Computed values

RPBE gives the W monomer on Al(111) with a quarter of the first-layer atoms replaced by Pd (remark: the same calculation in r2SCAN+rVV10 missed its lab check on metal adatoms; the adatom is metastable, as it's lower once it enters or rearranges the surface; the adatom is partly embedded, or the surface buckles under it; functionals disagree on its spin; the added element's arrangement is assumed) an adatom adsorption energy E_ads (gas-phase atom as zero, negative if bound) of -4.382 eV.
harmonic transition-state theory on rev-vdW-DF2 gives the reaction cyclo[CH(O)CHCH2CH2CHCH]* + O* → cyclo[CH(O)CHCHCH2CHCH]* + OH* on Rh(100) (remark: this method missed its lab check on barriers) a log10 of the site-normalized forward rate constant in s⁻¹ at unit coverages, 200 °C of 0.2, a log10 of the site-normalized forward rate constant in s⁻¹ at unit coverages, 300 °C of 2.4 and a log10 of the site-normalized forward rate constant in s⁻¹ at unit coverages, 400 °C of 3.9.
r2SCAN predicts that an O atom (bonded to 4 Zn; 3.55 Å from the defect) at an O vacancy (charge +2; the missing O was bonded to 1 In and 3 Zn; nearest metals Zn at 2.4 Å, Zn at 2.5 Å, Zn at 2.7 Å, Zn at 3.1 Å and In at 3.1 Å) in amorphous In-Zn oxide (In:Zn = 1:5) (remark: not checked against measurements; a learned potential made the glass; includes a lasting rearrangement of the glass; without the cell's charged background, about 0.2 eV higher per unit of positive charge; with the core hole its sign may differ) has an initial-state O 1s core-level binding energy shift relative to the O average in the defect-free film of 0.07 eV and a ΔE_B(O 1s, initial state) with respect to the same site in the defect-free cell of 0.21 eV.
optB86b-vdW on r2SCAN geometries gives Cu diffusing by the vacancy mechanism in palladium silicide in P-62m (on Pd's site, paired with a vacancy of Pd) (remark: the same calculation in r2SCAN missed its lab check) an activation energy of diffusion at a fixed vacancy concentration of 0.84 eV.
r2SCAN+rVV10 gives AlN (wurtzite), Ca content 25% and Sn content 25% of cation sites (stress-free, one quasi-random Al24Ca12Sn12N48 cell) an average Bader charge per Al atom of 2.48 e, an average Bader charge per Ca atom of 1.45 e, an average Bader charge per Sn atom of 1.96 e and an average Bader charge per N atom of -2.09 e.
r2SCAN on HSE06 geometries predicts that a complex of As substituting for Ge and an interstitial H atom in tetragonal germanium dioxide (charge +1, spin 1/2, about C1 symmetry, nucleus: O with 2 Ge at 1.88 to 1.89 Å and 1 As at 1.92 Å, 1.92 Å from the atom with the most spin) (remark: this charge is never the stable one; in a test radical the isotropic part was over 25% off the all-electron value) has an isotropic ¹⁷O hyperfine constant A_iso of -118 MHz and an A_dip(¹⁷O) (A∥ = A_iso + 2A_dip) of -13.4 MHz.
HSE06 ΔSCF on r2SCAN geometries gives an O atom (neighbours Ga at 1.86 Å (which has 4 O), Ga at 1.88 Å (4 O), Zn at 1.95 Å (4 O); 2.94 Å from the defect) at an O vacancy (charge +2; the missing O was bonded to 2 Ga and 1 Zn; nearest metals Ga at 2.3 Å, Ga at 2.5 Å, Ga at 2.6 Å, Zn at 3.1 Å and Ga at 3.4 Å) in amorphous gallium zinc oxide with an atomic Ga:Zn ratio of 2:1 (remark: not checked against measurements; a learned potential made the glass; without the cell's charged background, about 0.2 eV higher per unit of positive charge) an O 1s core-level shift (CLS) from the mean O binding energy in the pristine film of -0.50 eV.
r2SCAN gives CoSi2 in Fm-3m (fluorite-type structure, in shear on (110) along [1-10], other stresses relaxed) a linear-elastic shear modulus of 52 GPa.
PBE0-D3(BJ)/SMD//B3LYP-D4 gives Si–N bond cleavage in Si(NH2)2(OH)-NH2 (a silicon nitride cluster model) by OH⁻ with N(CH3)4⁺ in aqueous solution (3 further explicit waters, etchant at 1 mol/L, its parts already together, an alternative to the lowest path found, direct path with no adduct) (remark: this method missed its lab check; ωB97M-V's Si-N barriers are far below those from measured etch rates) a ΔG‡(25 °C, largest rise from reactants or any earlier minimum) of 80.5 kJ/mol.
DD-RSH-CAM gives Y substituting for Sn in tetragonal rutile tin dioxide (remark: the carriers may be the host's own; a charge may not be stable; the host's gap may be too wide; this method missed its lab check) a (1+/0) level relative to the valence band maximum of 1.47 eV and a (1+/0) level's depth below the conduction band minimum of 2.67 eV.
r2SCAN+rVV10 predicts that the band of the Al-O stretch of OH bonded to two Al and Mo (mixed with the Al-O stretch of O bonded to two Al and Mo; one mode per cell) at the reacting site after the step O-H* + O-MoF5* → (O)2MoF4* + HF (earlier: MoF6 binds at O-H and loses F as HF) on hydroxylated α-Al2O3(0001), with 15.3 bridging OH per nm² (1.4 nm² cell) (remark: such values missed their lab check in r2SCAN+rVV10; the product may have lower forms; less sure, as it couples to atoms that were held) has an ω_harm of 646 cm^-1.
r2SCAN+rVV10 predicts that the ligand transfer O* + WOF4 → O-WOF3* + F*, which hands F to a top Hf atom (originally bonded to 6 O) on pristine monoclinic HfO2(-111) (1.31 nm² cell) has a product-state length of the new F-Hf bond of 1.91 Å and a product-state length of the new W-O bond of 1.82 Å.
a collision-limit estimate on CCSD(T)//PBE0-D3(BJ) gives the gas-phase reaction LaCp2(NHtBu) → LaCp2 + NHtBu (remark: not checked against measurements; a large T1 diagnostic) a log₁₀ of the upper-bound high-pressure-limit rate coefficient in s⁻¹ at 200 °C of -21.3, a log₁₀ of the upper-bound high-pressure-limit rate coefficient in s⁻¹ at 300 °C of -14.0 and a log₁₀ of the upper-bound high-pressure-limit rate coefficient in s⁻¹ at 400 °C of -8.8.
LAK on r2SCAN geometries predicts that a Zn atom (bonded to 4 O; 3.34 Å from the defect) at an O vacancy with one H 3.6 Å away (charge -1; as H on metal; the missing O was bonded to 4 Zn; the metals nearest to the vacant site are Zn at 1.6 Å, In at 1.6 Å, Zn at 1.9 Å, Zn at 3.3 Å and Zn at 3.5 Å) in amorphous mixed oxide of indium, gallium and zinc in the atomic proportions 1:3:6 (remark: such values missed their lab check; a learned potential made the glass; metals trap two of the electrons, and in HSE06 such forms are almost never as stable as charge +1) has a C_Q (e²qQ/h) of ⁶⁷Zn of 28.7 MHz.
r2SCAN predicts that HfO2:(Ba,Nb) in the polar Pca2₁ phase, on 3.12% and 6.25% of cation sites respectively (stress-free, one quasi-random Hf29Nb2BaO64 cell, uniform polarization reversal with oxygen crossing the cation planes, through Pbcm) (remark: not checked against measurements) has a transition-state energy for polarization switching, relative to the initial polar state of 154.3 meV per formula unit, an energy offset of the reversed-polarization state from the starting state, without dopant migration of -1.9 meV per formula unit and a spontaneous polarization P_s (half the switched charge along c) of 69.0 μC cm⁻².
DD-RSH-CAM gives Co substituting for Mg in ordered Mg0.25Zn0.75Se in P-43m (an ordered alloy) (remark: this method missed its lab check) a stable dopant charge state q (the only one) of 0.00 e.
DD-r2SCAN predicts that a complex of B substituting for Mg and Na substituting for Mg in magnesium oxide (in its lowest form at each charge) (remark: not checked against measurements) has a (1+/0) level relative to the valence band maximum of 1.39 eV, a pressure coefficient of the (+1/0) charge transition level with respect to the valence band edge of -15 meV/GPa and a pressure coefficient of the depth of the (+1/0) charge transition level below the conduction band edge of 80 meV/GPa.
HSE06 gives As on Ga's site near the interface of pseudomorphic In0.5Ga0.5As on InP(001) (2.3 Å into the In0.5Ga0.5As from interface 1, at a site bonded to 4 As) (remark: one site in one model; this method missed its lab check) an A_iso(75As) of the atom with the highest spin population, q = +1 of 250.2 MHz.
r2SCAN + transition-state theory with a kT/h prefactor gives a Ge dangling bond (backed by two Si and one Ge) near the interface of SiO2 on relaxed Si0.5Ge0.5(001) (1.4 Å into the Si0.5Ge0.5 from interface 1, total charge 0, reaction: Ge• + H2O → Ge-OH + H) (remark: one path at one site in one model; the released atom ends up bonded, not free; more than one step, with one saddle converged; not checked against measurements) a decadic logarithm of the forward rate constant in 1/s, corrected for zero-point energy, at 125 °C of -4.1, a decadic logarithm of the forward rate constant in 1/s, corrected for zero-point energy, at 400 °C of 3.1, a log10(k_reverse [s⁻¹]) at 125 °C, incl. ZPE of 3.6 and a log10(k_reverse [s⁻¹]) at 400 °C, incl. ZPE of 7.6.
rev-vdW-DF2 gives the band of the antisymmetric C-H stretch of CH3 bonded to Si (6 modes per cell) at the reacting site after the step O-H* + SiMe3(NMe2) → O-SiMe3* + HNMe2 on α-quartz SiO2(10-10) with 7.6 vicinal silanols per nm² (1.3 nm² cell) (remark: the product may have lower forms) a mean length of the bonds involved in the stretch of 1.102 Å.
r2SCAN gives an N dangling bond (backed by two Si) with added CH3 near the interface of nitrided SiO2 on Si(001) (2.0 Å into the amorphous SiO2 from interface 2) (remark: one site in one model; shallow levels aren't counted; a lower structure may be missing) a Fermi-level-independent charge state within the band gap of Si of 0.00 e.
rev-vdW-DF2 predicts that adsorbed CCCHC(C)O on the Al/Cu-terminated (001) facet of the η2 phase of CuAl (lattice parameters a > c > b) (remark: the surface itself rearranges) has a closest C(ads)–Al(surf) contact of 1.95 Å, a closest C(ads)–Cu(surf) contact of 1.93 Å, a closest O(ads)–Al(surf) contact of 1.83 Å, a longest C–C bond in the adsorbed species of 1.48 Å, an adsorbate C–H bond length of 1.09 Å and an adsorbate C–O bond length of 1.33 Å.
RPBE//r2SCAN+rVV10 gives the etch reaction InF3(s) + CH3SH(g) → InF2(SCH3)(g) + HF(g) of InF3 (bulk) in R-3c (remark: only r2SCAN+rVV10 has a lab check's verdict) an overall reaction energy per atom removed of 1.49 eV.
B3LYP-D4/C-PCM gives the first transition state in the aqueous cleavage of the Si-O bond of Si(CH3)3-OH (a cluster model of a low-k organosilicate) by water (helped by H3PO4) (3 further explicit waters, etchant at 1 mol/L, associative path; at this point: Si-O forms and H transfer) a Si–O distance to the leaving group of 1.878 Å, an unsigned wavenumber of the imaginary mode of 78 cm^-1, a length of the forming Si–O bond of 2.313 Å and an attack angle relative to the bond to the leaving group of 176 deg.